DFT results

rev-vdW-DF2 run on Rh(C2H4)2Cp adsorbed on Rh(211) precovered with 7.9 O per nm², slab cell with a surface area of 1.78 nm² finished: shortest Rh-Rh bond length at the adsorbate/surface interface = 2.80 Å, d_min(C–Rh), adsorbate C to surface Rh = 2.11 Å, maximum Rh–C bond distance in the adsorbate = 2.19 Å, longest C–C bond in the adsorbed species = 1.49 Å
rev-vdW-DF2 run on RhCl(CO)₂(ads) on (Al,Rh)-terminated RhAl(110) (Rh precoverage = 15.8 atoms/nm²), slab cell with a surface area of 1.01 nm² (remark: the surface itself rearranges) finished: shortest Rh-Rh bond length at the adsorbate/surface interface = 2.58 Å, d_min(C–Rh), adsorbate C to surface Rh = 1.92 Å, d_min(Cl–Rh), adsorbate Cl to surface Rh = 2.37 Å, maximum Rh–C bond distance in the adsorbate = 2.02 Å, d_C–O of the adsorbed species = 1.18 Å, d_Rh–Cl of the adsorbed species = 2.43 Å